DFT results

crystal	system	method	length of the newly formed Zn-O bond in the product [Å]
hydroxylated β-Ga2O3(010), with 5.8 terminal OH and 5.8 bridging OH per nm²	reaction O-ZnEt* + H2O → O-Zn(OH)* + C2H6 (co-reactant's ligand exchange; following O-H* + ZnEt2 → O-ZnEt* + C2H6; the grafted Zn is bonded to one O and two OH of the surface), 1.37 nm² cell	r²SCAN+rVV10	1.92